* ordered Sc₂In₀.₅Ga₀.₅ (space group No. 187): MACE-MPA-0 (machine-learned potential) bulk modulus K 68 GPa
* ordered AlSe₀.₅S₀.₅ (space group No. 187), neutral Se on the S site, 32-atom cell, from the pure elements: rev-vdW-DF2 (remark: doubtful: it includes the strain energy of another functional's geometry) ΔE_f 0.59 eV
* Ge₂SbScSe₅ (space group No. 156): rVV10 volumetric mass density 5.188 g/cm^3, mean nearest-neighbour (NN) spacing 2.774 angstrom, lattice parameter a 4.021 angstrom, lattice parameter c 16.15 angstrom, average distance d_avg from Sc to the 6 nearest atoms 2.773 angstrom, average distance d_avg from Sb to the 6 nearest atoms 2.963 angstrom
* ordered Hf₀.₅Ti₀.₅N (space group No. 5), Bi incorporated on the Hf sublattice (site 3 of 3), 11.1% Bi: r2SCAN+D3(BJ) DOS within ~0.4 eV of E_F 0.398 states/eV per atom